According to DD-RSH-CAM, Li on B's site in zinc-blende BP (F-43m) has a closest lithium–boron distance, charge state +1 of 2.12 angstrom, a Δr(Li) from the lattice site, q = +1 of 1.64 angstrom, a closest lithium–phosphorus distance, charge state 0 of 2.08 angstrom and a Δr(Li) from the lattice site, q = 0 of 0.03 angstrom.